RuSrGeF in P4/nmm by DFT-r2SCAN -> density 6.11 g/cm³, energy above competing phases 70 meV/atom, cohesive energy 5.08 eV/atom, states at Fermi level 0.34 per eV per atom
CdBaSi in P-6m2 by DFT-r2SCAN -> density 5.13 g/cm³, cohesive energy 3.01 eV/atom, states at Fermi level 0.269 per eV per atom
WTe2O7 in Pmn2_1 by r²SCAN+D4 -> magnetic moment 0.00 μB/atom
TeO2 in P2_1/c by DFT-r2SCAN -> density 5.50 g/cm³, energy above competing phases -60 meV/atom, cohesive energy 3.70 eV/atom [expt.: TeO2 (P41212): cohesive energy 3.57 eV per atom (heats of formation); TeO2 (paratellurite, P41212): density 5.9 g/cm³ (single crystal, 293 K)]
Se4S4 in P2/c by r²SCAN+rVV10 -> volume 27.9 Å³/atom
SnPbRb2O3 in R3m by r²SCAN+rVV10 -> formation energy -1.51 eV/atom
NiFeSb2 in Pmma by DFT-r2SCAN -> largest atomic moment 2.41 μB, magnetisation 0.00 T, size of the spin polarisation at Fermi level 0.0 %, lead of parallel spins over the best other order -79 meV per magnetic atom
CoSb2 in Pa-3 by DFT-PBE -> volume 20.5 Å³/atom